α-cristobalite SiO₂(101) surface with 4.9 single silanol groups per nm², band of the wag of CH2 bonded to C and O (mixed with the umbrella of CH3 bonded to C; 3 modes per cell) at the reacting site after the step O-H* + Hf(OEt)4 → O-Hf(OEt)3* + EtOH, 1.6 nm² cell | DFT (PBEsol) (remark: not checked against measurements; the product may have lower forms) | infrared intensity (per cell, field normal to the surface): 9.3 km/mol
amorphous InGaZnO4 with 6.9 OH per nm², band of the O-H stretch of hydrogen-bonded OH bonded to Al and In (one mode per cell) at the reacting site after the step O-AlCl2* + H2O → O-AlCl(OH)* + HCl (earlier: AlCl3 monomer binds at O-H and loses Cl as HCl), 1.2 nm² cell | DFT (PBEsol) (remark: not checked against measurements; one small patch, and a learned potential made the glass; the product may have lower forms; rough, from few k-points) | infrared intensity (per cell, summed over both in-plane directions): 950 km/mol
pristine Mo(110), band of the symmetric C-H stretch of CH2 bonded to C and Zn (one mode per cell) at the reacting site after the step ZnEt2 → ZnEt* + Et*, 1.1 nm² cell | r2SCAN+rVV10 (remark: not checked against measurements; the product may have lower forms) | infrared intensity (per cell, field normal to the surface): 4.0 km/mol
pristine Ru(0001), band of the in-plane vibration of H bonded to three Ru (the higher in wavenumber of 2 such; one mode per cell) at the reacting site after the step EtSH → SEt* + H* (EtSH dissociates at a bond to H), 1.0 nm² cell | r2SCAN+rVV10 (remark: not checked against measurements; the product may have lower forms) | infrared intensity (per cell, field normal to the surface): 0.6 km/mol
otherwise H-covered Si(110), band of the bend of SiH bonded to three Si (8 modes per cell) at the reacting site after the step SnCl4(g) → SnCl3* + Cl* (at two bonded surface atoms (bare Si and bare Si)), 1.3 nm² cell | DFT (PBEsol) (remark: not checked against measurements; the product may have lower forms) | infrared intensity (per cell, field normal to the surface): 2.3 km/mol
NH₂/NH-terminated β-Si₃N₄(0001) (6.0 NH₂ nm⁻², 6.0 NH nm⁻²), band of the antisymmetric Si-N stretch of N bonded to Hf and two Si (one mode per cell) at the reacting site before the step N-H* + N-Hf(NH2)3* → (N)2Hf(NH2)2* + NH3 (earlier: HfCl4 binds at N-H and loses Cl as HCl, then NH3 replaces the grafted group's Cl with NH2, releasing HCl (three times)), 1.5 nm² cell | r2SCAN+rVV10 (remark: not checked against measurements) | infrared intensity (per cell, field normal to the surface): 56 km/mol